Simulation summary

## LiYI4 in C2/m
PET-MAD-S 1.6+D3(BJ) (machine-learned potential) results
formation enthalpy: -1.80 eV per atom

## cubic Rb2PdH6 in Fm-3m
DFT (LDA) results
electron effective mass: 0.68 mₑ